Calculations on the ligand transfer O* + BF3 → O-BF2* + F*, which hands F to a top Si atom (originally bonded to 4 O) on amorphous SiO<sub>2</sub> (1.4 free OH per nm²) (A = 1.45 nm² per surface cell) with r2SCAN+rVV10 (remark: one patch of a glass that a learned potential made; the site is in a strained three-membered ring; the surface is metastable, as it has a lower form) yield a F-Si separation at the saddle point (bond formed in the reaction) of 1.90 Å, a B-O separation at the saddle point (bond formed in the reaction) of 1.49 Å, an interatomic B-F distance in the activated complex (bond cleaved by the reaction) of 1.53 Å and a minimum possible magnitude of the TS imaginary frequency of 108 cm-1.